Calculated properties

compound & symmetry & system & method & remark & hole eff. mass (directional harmonic avg.) [mₑ] \\
\hline
Sr$_2$HfZrO$_6$ & P4/mmm & P = 5 GPa & WC & doubtful & 1.189 \\